boron occupying interstitial sites at the (111) twin boundary of MnP-structured NiSi, 0.88 solute atoms per nm²
functional: PBEsol + Landauer transport
remark: the same calculation in r2SCAN missed its lab check on pure metals' clean boundaries; may not be converged
change in specific resistance relative to the clean grain boundary: 0 fΩ m²
resistance-area product: 1.47 fΩ m²
mean probability of electron backscattering at the interface: 47.8 %
Landauer conductance per unit cross-sectional area: 0.3245 ×10¹⁵ S/m²

H solute at the Σ19(331)[1-10] STGB in fcc Cu, interstitial, 3.59 solute atoms per nm²
functional: r²SCAN + Landauer transport
remark: this method missed its lab check on pure metals' clean boundaries; may not be converged
change in specific resistance relative to the clean grain boundary: 0.088 fΩ m²
resistance-area product: 0.342 fΩ m²
mean probability of electron backscattering at the interface: 28.4 %
Landauer conductance per unit cross-sectional area: 0.8290 ×10¹⁵ S/m²

scandium-containing Σ = 7 (321)[-111] symmetrical tilt boundary in body-centred cubic Mo, substituting for Mo, 1.08 solute atoms per nm²
functional: LAK + Landauer transport
remark: the same calculation in r2SCAN missed its lab check on pure metals' clean boundaries; may not be converged
change in specific resistance relative to the clean grain boundary: 0.1 fΩ m²
resistance-area product: 0.902 fΩ m²
mean probability of electron backscattering at the interface: 50.8 %
Landauer conductance per unit cross-sectional area: 0.5636 ×10¹⁵ S/m²

Mg at the grain boundary of a Σ3 (112)[1-10] symmetric tilt bicrystal of fcc Ir, substituting for Ir, 5.52 solute atoms per nm²
functional: PBEsol + Landauer transport
remark: the same calculation in r2SCAN missed its lab check on pure metals' clean boundaries; may not be converged
change in specific resistance relative to the clean grain boundary: 0.488 fΩ m²
resistance-area product: 1.05 fΩ m²
mean probability of electron backscattering at the interface: 67.9 %
Landauer conductance per unit cross-sectional area: 0.6464 ×10¹⁵ S/m²

Cl impurity at the bcc W Σ9 (114)[1-10] symmetric tilt GB, interstitial, 1.17 solute atoms per nm²
functional: r²SCAN + Landauer transport
remark: this method missed its lab check on pure metals' clean boundaries; may not be converged
change in specific resistance relative to the clean grain boundary: 0.17 fΩ m²
resistance-area product: 1.49 fΩ m²
mean probability of electron backscattering at the interface: 56.5 %
Landauer conductance per unit cross-sectional area: 0.3786 ×10¹⁵ S/m²

Ag at the (10-13)[1-210] symmetric tilt grain boundary in hcp Ru, substituting for Ru, 2.25 solute atoms per nm²
functional: LAK + Landauer transport
remark: the same calculation in r2SCAN missed its lab check on pure metals' clean boundaries; may not be converged
change in specific resistance relative to the clean grain boundary: 0.142 fΩ m²
resistance-area product: 0.461 fΩ m²
mean probability of electron backscattering at the interface: 44.9 %
Landauer conductance per unit cross-sectional area: 0.9734 ×10¹⁵ S/m²